Relaxed structures from a DFT study of Pt on Zn's site in MgZn7Se8 (F-43m)

They can include metastable forms and reference structures, such as a clean host or a free molecule. Learned potentials proposed many of the starting structures, and made any amorphous part.

A periodic cell (Mg8PtSe64Zn55, charge -2), relaxed in r2SCAN:
128
Lattice="-11.4043 0 11.4043 0 11.4043 11.4043 -11.4043 11.4043 0" pbc="T T T"
Zn -8.533 8.522 0.011
Zn -2.815 0.028 2.841
Zn -5.689 2.82 2.872
Zn -8.543 5.675 2.872
Zn -2.82 5.686 2.876
Zn -5.679 8.532 2.871
Zn -8.533 11.392 2.88
Se -4.26 4.25 4.296
Se -7.115 7.103 4.297
Se -9.971 9.948 4.291
Se -12.804 12.829 4.284
Zn -8.536 2.82 5.719
Zn -5.682 5.678 5.725
Zn -8.544 8.53 5.729
Zn -2.818 8.527 5.715
Zn -11.425 11.357 5.715
Mg -5.693 11.391 5.721
Zn -14.244 14.228 5.727
Mg -11.384 17.093 5.713
Zn -8.572 14.174 5.805
Se -7.109 4.251 7.147
Se -4.259 7.104 7.149
Se -12.846 9.941 7.135
Se -9.94 7.134 7.178
Se -7.147 9.92 7.183
Se -10.014 12.746 7.181
Se -15.653 12.825 7.166
Se -12.855 15.624 7.181
Zn -11.391 2.871 8.534
Zn -8.536 5.682 8.58
Zn -17.003 8.52 8.582
Zn -11.409 8.539 8.574
Zn -5.687 8.53 8.583
Zn -14.247 11.38 8.567
Zn -8.552 11.361 8.596
Zn -17.087 14.23 8.577
Zn -11.41 14.223 8.582
Zn -8.572 17.003 8.629
Zn -14.243 17.08 8.579
Se -9.975 4.269 9.997
Se -12.851 7.107 9.96
Se -7.152 7.145 9.971
Se -9.944 9.91 9.97
Se -15.649 9.969 10.027
Se -4.249 9.989 9.963
Se -18.533 12.81 9.994
Se -12.866 12.833 9.969
Se -7.125 12.85 9.951
Se -15.651 15.637 9.98
Se -12.799 18.52 9.97
Se -10.014 15.622 10.055
Mg -11.394 0.002 11.397
Zn -14.235 2.876 11.386
Zn -11.37 5.788 11.433
Zn -14.225 8.53 11.428
Zn -17.099 11.386 11.42
Mg -11.403 11.371 11.431
Zn -5.697 11.445 11.36
Zn -14.243 14.238 11.426
Zn -8.551 14.211 11.441
Zn -19.953 14.257 11.434
Zn -11.422 17.092 11.446
Mg -5.694 17.082 11.411
Zn -14.214 19.963 11.37
Zn -8.603 8.49 11.483
Mg -17.122 17.098 11.467
Se -12.812 4.276 12.825
Se -7.12 10.049 12.75
Se -15.644 12.773 12.834
Se -4.251 12.841 12.814
Se -15.561 18.554 12.818
Se -9.929 7.043 12.893
Se -15.638 7.129 12.882
Se -12.844 9.905 12.894
Se -18.524 9.951 12.854
Se -21.337 12.836 12.873
Se -9.942 12.831 12.89
Se -18.518 15.572 12.916
Se -7.148 15.622 12.883
Se -12.84 15.667 12.86
Se -9.97 18.513 12.855
Se -12.838 21.348 12.86
Zn -5.516 8.709 14.088
Zn -11.39 2.853 14.237
Zn -11.275 8.55 14.256
Zn -8.599 11.319 14.312
Zn -14.218 11.374 14.273
Zn -16.995 14.222 14.285
Zn -11.406 14.228 14.263
Zn -14.31 17.047 14.325
Zn -11.416 19.934 14.276
Zn -19.35 16.649 14.96
Se -18.633 18.946 15.243
Se -12.833 7.149 15.655
Se -15.634 9.922 15.673
Se -18.554 12.844 15.671
Se -12.849 12.843 15.696
Se -7.153 12.832 15.658
Se -21.367 15.547 15.726
Se -9.939 15.624 15.667
Se -15.785 15.741 15.728
Se -12.876 18.547 15.662
Se -15.566 21.385 15.65
Se -9.928 9.911 15.763
Pt -17.87 17.302 16.915
Zn -11.369 11.373 17.021
Zn -14.318 14.328 17.043
Mg -11.413 17.091 17.115
Mg -17.12 22.743 17.107
Zn -14.316 19.882 17.165
Zn -19.356 19.265 17.535
Se -12.812 9.981 18.527
Se -9.977 12.809 18.536
Se -15.796 18.476 18.464
Se -15.631 12.871 18.551
Se -18.579 15.631 18.577
Se -12.884 15.645 18.564
Se -18.523 21.295 18.63
Se -21.362 18.485 18.656
Zn -11.386 8.568 19.947
Zn -14.236 11.422 19.93
Zn -17.085 14.28 19.931
Zn -14.322 17.169 19.88
Zn -19.953 22.778 19.952
Se -12.845 12.867 21.342
Se -15.63 15.656 21.337
Se -18.557 18.537 21.364
Se -21.336 21.334 21.37

A periodic cell (Mg8PtSe64Zn55, charge -1, atomic moments summing to 0.8 μB), relaxed in r2SCAN:
128
Lattice="-11.4043 0 11.4043 0 11.4043 11.4043 -11.4043 11.4043 0" pbc="T T T"
Zn -8.556 5.701 2.854
Se -4.276 4.272 4.28
Se -7.129 7.127 4.279
Se -9.98 9.972 4.272
Se -12.829 12.826 4.277
Zn -5.703 5.703 5.702
Zn -14.244 8.555 5.731
Zn -8.56 8.556 5.707
Zn -11.405 11.401 5.71
Mg -5.707 11.412 5.708
Zn -14.255 14.248 5.707
Zn -8.56 14.236 5.722
Se -7.127 4.272 7.127
Se -4.276 7.126 7.127
Se -12.816 9.996 7.142
Se -10.004 12.81 7.147
Se -9.95 7.16 7.163
Se -7.167 9.944 7.166
Se -15.65 12.853 7.16
Se -12.863 15.642 7.163
Zn -17.051 8.531 8.532
Zn -17.104 14.251 8.549
Zn -8.521 17.046 8.528
Zn -14.251 5.73 8.559
Zn -8.554 5.706 8.552
Zn -2.851 5.7 8.552
Zn -11.409 8.559 8.561
Zn -5.706 8.555 8.556
Zn -14.251 11.406 8.564
Zn -8.565 11.406 8.566
Zn -11.411 14.249 8.567
Zn -5.714 14.232 8.579
Se -7.161 7.157 9.947
Se -15.649 15.643 9.942
Se -9.975 4.27 9.973
Se -12.818 7.138 10
Se -9.954 9.945 9.954
Se -15.674 9.988 9.994
Se -4.269 9.973 9.975
Se -18.529 12.818 9.966
Se -7.145 12.808 10.009
Se -12.871 12.865 9.965
Se -9.991 15.671 9.995
Se -12.819 18.527 9.966
Zn -14.256 2.856 11.401
Zn -11.404 5.71 11.401
Zn -14.253 8.561 11.411
Zn -8.559 8.557 11.405
Zn -17.098 11.413 11.41
Mg -11.409 11.403 11.415
Zn -5.705 11.4 11.406
Zn -19.949 14.253 11.397
Zn -14.261 14.26 11.417
Zn -8.564 14.251 11.417
Mg -17.106 17.102 11.411
Zn -11.416 17.101 11.415
Zn -14.251 19.947 11.399
Mg -11.399 22.8 11.399
Se -12.826 4.272 12.835
Se -9.999 7.137 12.814
Se -18.53 9.967 12.82
Se -7.139 9.995 12.815
Se -15.69 12.845 12.846
Se -4.273 12.826 12.835
Se -9.97 18.528 12.823
Se -15.65 7.156 12.865
Se -12.873 9.956 12.877
Se -21.346 12.86 12.857
Se -9.962 12.868 12.878
Se -18.568 15.641 12.858
Se -7.161 15.645 12.87
Se -12.854 15.69 12.852
Se -15.646 18.564 12.858
Se -12.861 21.343 12.86
Zn -8.554 5.723 14.239
Zn -5.722 8.558 14.236
Zn -19.952 11.402 14.249
Zn -14.253 5.705 14.257
Zn -17.104 8.555 14.254
Zn -11.405 8.56 14.255
Zn -14.262 11.422 14.263
Zn -8.56 11.405 14.256
Zn -5.704 14.249 14.26
Zn -22.796 14.26 14.264
Zn -17.106 14.292 14.298
Zn -11.421 14.263 14.264
Zn -14.311 17.099 14.306
Zn -11.408 19.945 14.255
Zn -14.26 22.797 14.264
Se -18.574 12.852 15.644
Se -21.332 15.641 15.648
Se -18.56 18.561 15.581
Se -12.866 18.565 15.648
Se -15.641 21.33 15.645
Se -12.857 7.154 15.653
Se -15.65 9.945 15.651
Se -9.987 9.984 15.68
Se -12.851 12.85 15.693
Se -7.157 12.853 15.655
Se -9.946 15.646 15.653
Se -15.757 15.731 15.746
Zn -14.252 8.554 17.102
Zn -11.411 11.413 17.091
Zn -14.306 14.3 17.104
Zn -8.551 14.252 17.102
Mg -22.791 17.095 17.107
Mg -11.418 17.106 17.109
Zn -19.925 19.929 17.057
Mg -17.099 22.782 17.103
Pt -17.228 17.193 17.198
Se -12.815 9.965 18.527
Se -9.97 12.819 18.527
Se -15.645 12.854 18.576
Se -18.548 15.567 18.562
Se -12.865 15.645 18.571
Se -21.314 18.543 18.553
Se -15.599 18.558 18.561
Se -18.551 21.319 18.555
Zn -14.244 11.403 19.946
Zn -11.405 14.253 19.944
Zn -22.776 19.939 19.932
Zn -19.94 22.783 19.934
Se -12.857 12.859 21.348
Se -15.642 15.643 21.347
Se -18.552 18.549 21.322
Se -21.34 21.34 21.338
Mg -17.107 17.1 22.799
Zn -19.938 19.94 22.782

A periodic cell (Mg8PtSe64Zn55, charge +1, atomic moments summing to 2.3 μB), relaxed in r2SCAN:
128
Lattice="-11.4043 0 11.4043 0 11.4043 11.4043 -11.4043 11.4043 0" pbc="T T T"
Zn -2.843 2.846 0.008
Mg -5.7 5.7 0.016
Zn -8.56 8.563 0.009
Mg -11.405 11.401 0.004
Zn -2.845 0.01 2.846
Zn -0.007 2.847 2.844
Zn -11.398 8.562 2.848
Zn -8.56 11.401 2.846
Zn -5.702 2.857 2.857
Zn -8.549 5.705 2.856
Zn -2.855 5.704 2.856
Zn -5.703 8.551 2.856
Se -4.277 4.277 4.278
Se -7.127 7.127 4.278
Se -9.975 9.977 4.28
Se -12.832 12.833 4.28
Mg -5.703 0.014 5.704
Zn -8.549 2.856 5.705
Zn -2.856 2.858 5.703
Mg -11.389 5.699 5.706
Zn -5.703 5.704 5.704
Mg -0.015 5.701 5.702
Zn -14.23 8.581 5.672
Zn -8.55 8.551 5.704
Zn -2.855 8.551 5.704
Zn -11.404 11.406 5.692
Mg -5.701 11.387 5.704
Zn -8.58 14.231 5.672
Se -7.128 4.276 7.13
Se -4.277 7.128 7.129
Se -12.831 9.978 7.136
Se -9.978 12.831 7.134
Se -9.943 7.162 7.163
Se -7.162 9.943 7.164
Se -15.648 12.866 7.163
Se -12.866 15.647 7.163
Zn -8.562 0.012 8.564
Zn -11.398 2.846 8.564
Zn -5.704 2.857 8.551
Zn -14.231 5.676 8.579
Zn -8.55 5.704 8.552
Zn -2.855 5.705 8.55
Zn -17.139 8.582 8.58
Zn -11.394 8.552 8.553
Zn -5.703 8.551 8.551
Zn -0.009 8.564 8.562
Zn -14.258 11.419 8.552
Zn -8.549 11.397 8.551
Zn -2.844 11.4 8.562
Zn -5.673 14.231 8.58
Zn -11.415 14.261 8.551
Zn -8.58 17.141 8.58
Se -7.161 7.162 9.945
Se -9.944 9.947 9.946
Se -12.86 12.863 9.948
Se -15.646 15.646 9.943
Se -9.977 4.277 9.979
Se -12.832 7.134 9.978
Se -15.675 9.977 9.978
Se -4.278 9.976 9.977
Se -18.531 12.833 9.98
Se -7.132 12.831 9.98
Se -9.978 15.676 9.98
Se -12.833 18.531 9.978
Zn -8.562 2.847 11.401
Zn -11.404 5.697 11.407
Mg -5.703 5.7 11.39
Zn -14.258 8.552 11.415
Zn -8.551 8.552 11.396
Zn -2.847 8.562 11.4
Zn -17.118 11.406 11.406
Mg -11.403 11.402 11.405
Zn -5.692 11.406 11.406
Zn -14.258 14.259 11.394
Zn -8.549 14.26 11.415
Zn -11.404 17.122 11.405
Se -12.833 4.278 12.834
Se -9.975 7.134 12.835
Se -18.531 9.977 12.835
Se -7.134 9.977 12.834
Se -15.674 12.83 12.831
Se -4.278 12.834 12.833
Se -12.829 15.675 12.831
Se -9.976 18.531 12.834
Se -15.647 7.162 12.867
Se -12.863 9.946 12.865
Se -21.35 12.863 12.866
Se -9.946 12.864 12.862
Se -18.564 15.65 12.86
Se -7.162 15.647 12.867
Se -15.651 18.562 12.857
Se -12.867 21.347 12.868
Zn -8.576 5.678 14.233
Zn -5.672 8.581 14.231
Zn -17.137 14.23 14.229
Zn -14.228 17.14 14.229
Zn -11.414 8.552 14.259
Zn -14.258 11.396 14.26
Zn -8.551 11.418 14.259
Zn -11.392 14.259 14.259
Se -12.865 7.162 15.649
Se -15.645 9.942 15.647
Se -7.161 12.866 15.649
Se -9.941 15.647 15.648
Se -15.648 21.357 15.65
Se -9.976 9.977 15.676
Se -12.829 12.83 15.676
Se -18.56 12.857 15.653
Se -21.354 15.65 15.65
Se -15.658 15.662 15.661
Se -18.536 18.543 15.679
Se -12.855 18.562 15.653
Zn -8.579 8.581 17.14
Zn -11.404 11.405 17.119
Zn -14.228 14.23 17.138
Pt -17.103 17.086 17.11
Se -12.834 9.977 18.532
Se -9.978 12.833 18.533
Se -15.673 18.546 18.54
Se -15.651 12.857 18.563
Se -12.858 15.649 18.566
Se -18.554 15.663 18.554
Se -21.358 18.563 18.564
Se -18.566 21.358 18.567
Se -12.862 12.862 21.353
Se -15.649 15.65 21.355
Se -18.562 18.562 21.359
Se -21.349 21.348 21.351

A periodic cell (Mg8PtSe64Zn55, charge -2), relaxed in r2SCAN:
128
Lattice="-11.4043 0 11.4043 0 11.4043 11.4043 -11.4043 11.4043 0" pbc="T T T"
Zn -0.009 2.882 2.876
Zn -8.563 5.708 2.854
Zn -11.383 8.576 2.852
Se -4.29 4.287 4.284
Se -7.14 7.138 4.286
Se -9.971 10 4.282
Se -12.851 12.837 4.283
Zn -8.561 2.855 5.707
Zn -2.866 2.859 5.72
Zn -5.717 5.716 5.716
Zn -8.563 8.573 5.72
Zn -11.445 11.386 5.712
Zn -8.625 14.241 5.809
Se -7.141 4.285 7.141
Se -4.291 7.141 7.142
Se -12.867 9.963 7.124
Se -9.954 7.171 7.17
Se -7.16 9.97 7.164
Se -10.063 12.795 7.179
Se -15.668 12.869 7.169
Se -12.88 15.663 7.169
Zn -11.383 2.856 8.57
Zn -8.564 5.723 8.572
Zn -2.869 5.709 8.577
Zn -11.44 8.559 8.555
Zn -5.723 8.572 8.57
Zn -19.924 11.399 8.561
Zn -14.27 11.397 8.566
Zn -8.574 11.411 8.571
Zn -17.117 14.267 8.582
Zn -11.448 14.257 8.59
Se -9.968 9.941 9.945
Se -9.973 4.284 10
Se -12.865 7.129 9.964
Se -7.158 7.163 9.971
Se -15.696 9.959 9.956
Se -4.278 9.989 9.985
Se -18.528 12.83 10.003
Se -7.14 12.824 9.986
Se -12.896 12.858 9.963
Se -15.653 15.652 9.967
Se -9.982 15.671 9.977
Se -12.831 18.545 9.983
Mg -11.401 0.001 11.403
Zn -11.444 5.72 11.385
Zn -19.922 8.564 11.396
Zn -14.27 8.572 11.394
Zn -8.572 8.57 11.412
Zn -2.866 8.557 11.419
Zn -17.012 11.447 11.444
Mg -11.429 11.403 11.406
Zn -5.724 11.411 11.407
Zn -8.566 14.248 11.401
Zn -19.952 14.26 11.437
Zn -11.386 17.103 11.389
Zn -14.319 14.192 11.475
Mg -17.097 17.103 11.46
Se -12.851 4.286 12.834
Se -10.056 7.174 12.8
Se -18.525 10.002 12.831
Se -7.138 9.988 12.823
Se -4.282 12.833 12.83
Se -12.787 15.67 12.777
Se -9.966 18.545 12.821
Se -15.667 7.171 12.867
Se -12.895 9.96 12.861
Se -21.375 12.876 12.874
Se -15.76 12.891 12.889
Se -9.953 12.855 12.857
Se -7.168 15.649 12.865
Se -18.636 15.705 12.877
Se -15.637 18.581 12.886
Se -12.862 21.361 12.864
Zn -8.613 5.809 14.242
Zn -8.565 11.402 14.249
Zn -14.319 11.477 14.189
Zn -11.421 14.25 14.248
Zn -14.159 17.151 14.229
Zn -14.267 5.726 14.259
Zn -17.116 8.582 14.265
Zn -11.44 8.592 14.256
Zn -19.95 11.44 14.255
Zn -2.868 11.398 14.267
Zn -5.712 14.258 14.257
Zn -17.158 19.935 14.29
Zn -17.676 15.013 15.018
Se -15.34 15.566 15.555
Se -9.95 15.647 15.649
Se -15.652 21.342 15.649
Se -12.877 7.172 15.663
Se -15.655 9.968 15.651
Se -9.979 9.978 15.673
Se -12.79 12.783 15.669
Se -18.645 12.877 15.713
Se -7.165 12.863 15.652
Se -21.359 15.657 15.657
Se -18.571 18.539 15.658
Se -12.818 18.617 15.658
Pt -17.167 16.72 16.728
Zn -14.273 8.58 17.111
Zn -11.387 11.395 17.095
Mg -17.099 11.46 17.103
Zn -14.164 14.238 17.141
Mg -22.802 17.115 17.114
Mg -11.418 17.107 17.108
Zn -19.93 19.94 17.072
Mg -17.11 22.793 17.109
Zn -14.327 19.889 17.153
Se -15.77 18.424 18.423
Se -12.83 9.986 18.542
Se -9.966 12.821 18.545
Se -18.58 15.652 18.54
Se -15.636 12.889 18.577
Se -12.823 15.658 18.616
Se -21.346 18.571 18.569
Se -18.56 21.339 18.569
Zn -17.155 14.292 19.928
Zn -19.936 17.076 19.937
Zn -14.326 17.157 19.889
Zn -17.044 19.882 19.881
Zn -14.267 11.425 19.955
Zn -22.798 19.956 19.951
Se -15.654 15.652 21.339
Se -18.56 18.565 21.34
Se -12.86 12.867 21.36
Se -21.344 21.353 21.353
Zn -14.271 14.273 22.798
Mg -17.111 17.108 22.795

A periodic cell (Mg4PtSe32Zn27, charge -2), relaxed in r2SCAN with forces of up to 0.16 eV/Å left:
64
Lattice="0 11.4043 0 -11.4043 0 0 0 0 11.4043" pbc="T T T"
Mg -11.387 0.006 -0.001
Zn -2.816 2.845 0.028
Zn -2.83 8.521 0.012
Zn -5.693 11.372 0.039
Se -4.255 1.417 1.436
Se -9.927 1.48 1.436
Se -7.147 4.252 1.442
Se -9.983 7.116 1.399
Se -4.239 7.128 1.439
Se -7.12 9.936 1.408
Se -1.416 4.27 1.46
Se -1.45 9.95 1.454
Zn -0.01 8.521 2.834
Zn -8.541 11.392 2.796
Zn -2.829 0.004 2.876
Zn -11.375 2.853 2.87
Zn -5.659 2.893 2.873
Zn -2.936 5.618 2.914
Zn -8.511 5.738 2.859
Zn -5.678 8.528 2.852
Se -7.14 1.417 4.182
Se -9.895 4.232 4.242
Se -1.468 7.133 4.223
Se -7.171 7.229 4.227
Se -4.211 9.932 4.239
Se -10.035 10.048 4.211
Se -1.43 1.459 4.285
Se -4.398 4.326 4.357
Zn -8.583 8.653 5.603
Mg -5.673 0.01 5.687
Zn -0.04 0.009 5.719
Zn -8.517 2.784 5.676
Zn -2.9 2.933 5.67
Mg -11.376 5.691 5.685
Zn -2.872 8.49 5.748
Pt -6.328 5.659 5.928
Se -10.001 1.385 7.117
Se -4.287 7.11 7.113
Se -9.967 7.258 7.076
Se -1.401 9.944 7.129
Se -7.135 9.961 7.14
Se -4.157 1.407 7.159
Se -1.439 4.253 7.158
Se -7.205 3.878 7.335
Zn -7.882 6.22 7.756
Zn -8.523 0.007 8.529
Zn -2.85 5.765 8.516
Zn -5.573 8.589 8.533
Zn -5.596 2.711 8.644
Zn -11.329 2.906 8.586
Zn -11.389 8.539 8.582
Zn -2.772 11.38 8.562
Se -1.417 1.478 9.943
Se -4.185 4.227 9.947
Se -9.911 4.352 9.911
Se -7.108 7.211 9.878
Se -9.926 9.954 9.941
Se -7.119 1.362 10.046
Se -1.391 7.115 10.004
Se -4.214 10.01 10.009
Zn -8.588 2.917 11.344
Mg -5.711 5.69 11.34
Zn -11.359 5.603 11.374
Zn -8.55 8.516 11.367

A periodic cell (Mg8PtSe64Zn55, charge -2), relaxed in r2SCAN:
128
Lattice="-11.4043 0 11.4043 0 11.4043 11.4043 -11.4043 11.4043 0" pbc="T T T"
Mg -11.403 11.406 0.008
Zn -5.699 2.875 2.825
Zn -8.552 11.385 2.832
Zn -14.253 11.4 2.866
Se -4.266 4.294 4.259
Se -7.12 7.144 4.263
Se -9.988 9.965 4.261
Se -12.82 12.835 4.271
Zn -8.551 2.872 5.683
Zn -2.833 2.873 5.693
Zn -5.692 5.722 5.687
Zn -8.556 8.563 5.698
Zn -11.413 11.389 5.712
Zn -8.529 14.19 5.68
Se -7.124 4.296 7.12
Se -4.269 7.146 7.117
Se -12.837 9.976 7.126
Se -10.018 12.797 7.131
Se -15.644 12.88 7.142
Se -9.953 7.169 7.158
Se -7.164 9.95 7.163
Se -12.845 15.652 7.16
Zn -8.533 0.018 8.531
Zn -11.425 2.88 8.544
Zn -5.687 2.871 8.544
Zn -2.831 5.719 8.537
Zn -14.287 5.778 8.513
Zn -16.991 8.583 8.531
Zn -14.231 11.434 8.541
Zn -8.557 5.72 8.554
Zn -11.416 8.57 8.562
Zn -5.701 8.565 8.556
Zn -0.005 8.569 8.566
Zn -8.561 11.426 8.56
Zn -2.83 11.388 8.561
Zn -5.621 14.14 8.623
Zn -11.337 14.312 8.615
Se -12.857 12.889 9.939
Se -15.641 15.67 9.939
Se -9.931 15.778 9.917
Se -9.983 4.29 9.978
Se -12.824 7.143 9.989
Se -7.16 7.169 9.952
Se -9.947 9.946 9.953
Se -15.652 10.041 9.99
Se -4.262 9.965 9.992
Se -7.135 12.784 10.041
Se -18.533 12.86 9.973
Se -12.82 18.53 9.985
Zn -8.624 14.322 11.333
Zn -14.249 2.866 11.406
Zn -8.549 2.881 11.417
Zn -11.405 5.734 11.409
Zn -14.251 8.579 11.393
Zn -8.562 8.565 11.421
Zn -17.104 11.437 11.407
Mg -11.408 11.424 11.399
Zn -5.702 11.385 11.428
Zn -14.246 14.269 11.406
Zn -11.381 17.03 11.378
Mg -17.106 17.112 11.422
Zn -14.249 19.93 11.421
Se -12.817 4.279 12.833
Se -9.98 7.132 12.839
Se -15.657 7.158 12.825
Se -18.535 9.968 12.797
Se -7.132 9.985 12.84
Se -4.261 12.83 12.835
Se -15.688 12.857 12.829
Se -9.956 12.9 12.845
Se -7.162 15.657 12.833
Se -9.98 18.532 12.805
Se -12.872 9.968 12.862
Se -21.347 12.867 12.859
Se -18.566 15.66 12.879
Se -12.863 15.701 12.851
Se -15.643 18.559 12.881
Se -12.86 21.346 12.866
Zn -14.247 5.729 14.231
Zn -17.092 8.567 14.229
Zn -11.401 8.578 14.24
Zn -14.258 11.443 14.25
Zn -8.558 11.454 14.219
Zn -11.422 14.275 14.241
Zn -8.544 17.123 14.226
Zn -22.787 14.274 14.268
Zn -17.064 14.314 14.305
Zn -14.341 17.042 14.337
Zn -19.917 17.146 14.307
Zn -11.418 19.923 14.251
Zn -17.104 19.962 14.269
Se -12.849 7.165 15.636
Se -15.643 9.954 15.634
Se -10.029 10.078 15.633
Se -18.55 12.824 15.599
Se -7.15 12.883 15.636
Se -9.944 15.67 15.634
Se -18.583 18.646 15.649
Se -12.887 18.557 15.645
Se -12.864 12.882 15.681
Se -21.319 15.634 15.656
Se -15.626 21.344 15.658
Se -15.822 15.766 15.775
Zn -8.591 8.66 17.022
Zn -14.239 8.571 17.087
Mg -17.104 11.415 17.108
Mg -5.697 11.403 17.091
Zn -11.436 11.47 17.092
Zn -14.344 14.348 17.061
Mg -22.78 17.1 17.099
Mg -11.424 17.111 17.103
Zn -14.293 19.904 17.168
Pt -17.749 17.102 17.34
Se -12.819 9.989 18.522
Se -9.977 12.86 18.53
Se -15.721 18.506 18.511
Se -21.397 18.674 18.488
Se -15.592 12.822 18.557
Se -12.885 15.662 18.563
Se -18.555 21.369 18.559
Se -18.625 15.319 18.727
Zn -19.307 17.65 19.17
Se -15.615 15.647 21.343
Se -18.528 18.621 21.289
Se -21.347 21.378 21.34
Se -12.852 12.866 21.356
Mg -17.128 17.107 22.739
Zn -19.957 19.944 22.757

A periodic cell (Mg8PtSe64Zn55, charge -1, atomic moments summing to 0.8 μB), relaxed in r2SCAN:
128
Lattice="-11.4043 0 11.4043 0 11.4043 11.4043 -11.4043 11.4043 0" pbc="T T T"
Zn -5.696 2.85 2.848
Zn -8.555 11.397 2.848
Zn -8.553 5.704 2.852
Zn -14.242 11.405 2.861
Se -4.265 4.276 4.275
Se -7.125 7.132 4.278
Se -9.985 9.972 4.272
Se -12.812 12.835 4.273
Zn -8.553 2.852 5.699
Zn -5.697 5.704 5.701
Zn -8.559 8.559 5.707
Zn -11.408 11.398 5.712
Mg -5.704 11.41 5.705
Zn -8.532 14.24 5.717
Zn -14.241 14.255 5.703
Zn -14.286 8.523 5.774
Se -7.127 4.278 7.13
Se -4.269 7.131 7.128
Se -12.824 9.989 7.136
Se -9.995 12.811 7.135
Se -9.954 7.165 7.163
Se -7.163 9.948 7.166
Se -15.64 12.863 7.158
Se -12.847 15.65 7.158
Zn -14.284 5.774 8.525
Zn -17.033 8.526 8.526
Zn -8.56 5.709 8.555
Zn -11.413 8.566 8.563
Zn -5.701 8.56 8.556
Zn -14.247 11.407 8.563
Zn -8.56 11.41 8.561
Zn -5.666 14.194 8.63
Zn -17.1 14.254 8.552
Zn -11.398 14.251 8.56
Zn -14.243 17.106 8.55
Se -7.16 7.164 9.947
Se -15.643 15.653 9.943
Se -9.987 4.272 9.968
Se -12.822 7.139 9.991
Se -15.672 9.994 9.994
Se -9.948 9.95 9.953
Se -4.264 9.979 9.978
Se -18.532 12.824 9.968
Se -7.141 12.801 10.021
Se -12.864 12.873 9.96
Se -9.983 15.68 9.994
Se -12.808 18.534 9.965
Zn -8.557 2.847 11.389
Zn -14.242 2.861 11.405
Zn -11.407 5.715 11.396
Zn -14.245 8.567 11.404
Zn -8.559 8.559 11.408
Zn -17.101 11.409 11.406
Mg -11.406 11.408 11.411
Zn -5.692 11.404 11.412
Zn -14.26 14.262 11.419
Zn -8.562 14.256 11.42
Mg -17.108 17.107 11.41
Zn -11.416 17.102 11.422
Zn -14.237 19.956 11.394
Se -12.812 4.272 12.836
Se -9.991 7.13 12.812
Se -18.532 9.972 12.826
Se -7.141 10.013 12.806
Se -15.69 12.837 12.836
Se -4.26 12.829 12.832
Se -18.573 15.635 12.841
Se -9.978 18.534 12.832
Se -15.637 18.576 12.843
Se -15.639 7.161 12.862
Se -12.864 9.957 12.876
Se -21.348 12.856 12.855
Se -9.964 12.874 12.879
Se -7.156 15.65 12.867
Se -12.86 15.697 12.859
Se -12.854 21.352 12.858
Zn -8.535 5.714 14.239
Zn -11.393 8.562 14.248
Zn -5.667 8.625 14.199
Zn -14.24 5.708 14.252
Zn -17.099 8.557 14.252
Zn -14.258 11.422 14.259
Zn -8.56 11.415 14.257
Zn -22.78 14.267 14.265
Zn -17.116 14.275 14.274
Zn -11.425 14.271 14.27
Zn -14.329 17.101 14.315
Zn -11.42 19.946 14.263
Se -18.55 18.64 15.508
Se -18.57 12.842 15.639
Se -7.153 12.864 15.65
Se -21.317 15.644 15.648
Se -12.844 7.159 15.651
Se -15.643 9.947 15.652
Se -9.979 9.987 15.682
Se -12.856 12.855 15.696
Se -15.794 15.715 15.723
Se -9.947 15.656 15.655
Se -12.88 18.569 15.656
Se -15.618 21.357 15.651
Pt -17.526 17.019 17.014
Zn -14.242 8.555 17.102
Zn -11.411 11.418 17.093
Zn -14.325 14.309 17.098
Mg -22.773 17.1 17.101
Mg -11.426 17.109 17.111
Zn -19.904 19.948 17.071
Mg -17.098 22.795 17.104
Se -12.807 9.966 18.532
Se -9.978 12.83 18.528
Se -15.706 18.505 18.511
Se -15.638 12.843 18.576
Se -18.536 15.505 18.638
Se -12.884 15.653 18.569
Se -21.294 18.545 18.55
Se -18.547 21.338 18.568
Zn -8.541 11.393 19.936
Zn -11.42 14.263 19.939
Zn -22.761 19.938 19.932
Zn -14.238 11.399 19.95
Zn -19.904 17.066 19.951
Se -18.547 18.567 21.342
Se -21.338 21.346 21.343
Se -12.854 12.859 21.35
Se -15.62 15.65 21.36
Mg -17.098 17.104 22.798
Zn -19.944 19.945 22.796
Mg -22.8 22.802 22.8

A periodic cell (Mg4PtSe32Zn27, atomic moments summing to 1.6 μB), relaxed in r2SCAN:
64
Lattice="0 11.4043 0 -11.4043 0 0 0 0 11.4043" pbc="T T T"
Zn -5.703 0.005 0.024
Zn -11.399 5.7 0.024
Zn -2.842 8.561 0.015
Se -9.952 1.452 1.448
Se -4.289 1.466 1.421
Se -7.16 4.244 1.432
Se -1.456 4.29 1.42
Se -9.938 7.115 1.42
Se -4.244 7.159 1.448
Se -7.114 9.948 1.42
Se -1.446 9.96 1.451
Zn -2.868 0.017 2.817
Zn -0.029 2.848 2.817
Zn -11.389 8.536 2.814
Zn -8.556 11.375 2.817
Zn -5.731 2.873 2.866
Zn -8.532 5.673 2.865
Zn -2.883 5.704 2.872
Zn -5.698 8.521 2.873
Se -7.176 1.44 4.216
Se -9.964 4.228 4.215
Se -1.443 7.172 4.216
Se -4.231 9.961 4.218
Se -1.443 1.438 4.259
Se -4.321 4.318 4.31
Se -7.085 7.083 4.309
Se -9.967 9.959 4.257
Zn -11.397 0.006 5.674
Mg -5.698 0.006 5.686
Zn -8.636 2.768 5.662
Zn -2.875 2.873 5.697
Mg -11.398 5.706 5.685
Zn -8.532 8.528 5.695
Zn -2.755 8.648 5.659
Pt -5.697 5.706 5.943
Se -10.01 1.394 7.147
Se -7.248 4.155 7.116
Se -1.461 4.257 7.148
Se -4.15 7.254 7.094
Se -7.148 9.942 7.148
Se -1.38 10.021 7.146
Se -4.243 1.461 7.157
Se -9.942 7.159 7.156
Zn -5.728 2.836 8.541
Zn -0.022 2.863 8.549
Zn -8.568 5.675 8.541
Zn -2.832 5.731 8.544
Zn -5.673 8.573 8.545
Zn -8.542 11.38 8.55
Zn -2.845 0.019 8.562
Zn -11.384 8.554 8.562
Se -4.252 4.26 9.9
Se -7.144 7.151 9.9
Se -7.131 1.41 9.985
Se -1.465 1.476 9.954
Se -9.994 4.274 9.986
Se -1.408 7.14 9.993
Se -9.93 9.937 9.954
Se -4.263 9.996 9.992
Mg -11.402 0.002 11.386
Zn -8.567 2.838 11.392
Zn -2.875 2.874 11.382
Mg -5.697 5.706 11.385
Zn -8.529 8.529 11.382
